pristine RuAl(110), ordered monolayer of the carboxylic acid C3H6O2 (R-COOH → RCOO* + ½ H2, R = ethyl), coverage 3.99 molecules nm⁻², 1 per surface cell; rev-vdW-DF2 (remark: not checked against measurements; r2SCAN+rVV10's magnetism here may be an artefact); ΔE_rxn per molecule (vs uncoated surface + gas, negative if favourable): -1.43 eV; energy change per unit area on reaction of the gas with the uncoated surface (negative if energy is released): -5.7 eV/nm²; substrate workfunction (WF) before SAM deposition: 4.95 eV
adsorbate-free Ru(10-10) surface, ordered monolayer of the phosphonic acid C4H11O3P (R-PO(OH)2 → RPO3H* + ½ H2, R = butyl), coverage 4.36 molecules nm⁻², 1 per surface cell; rev-vdW-DF2 (remark: not checked against measurements); ΔE_rxn per molecule (vs uncoated surface + gas, negative if favourable): -2.65 eV; energy change per unit area on reaction of the gas with the uncoated surface (negative if energy is released): -11.5 eV/nm²; substrate workfunction (WF) before SAM deposition: 5.10 eV